LDA run on AlBN2 [P3m1], (11-20) slab, film 5.7 angstroms in thickness finished: electron affinity χ = 2.99 eV
PBEsol run on ZnCl2 [Pna21], (010) slab, film 7.8 angstroms in thickness finished: electron affinity χ = 3.81 eV
PBE run on ordered Zr0.5Ti0.5O2 [I-4m2], (100) slab, film 3.9 angstroms in thickness finished: electron affinity χ = 3.39 eV
PBE run on rock-salt AlN, (001) slab, film 10.1 angstroms in thickness finished: electron affinity χ = 1.15 eV [measured: AlN (wurtzite, P63mc): electron affinity 1.9 eV (298 K)]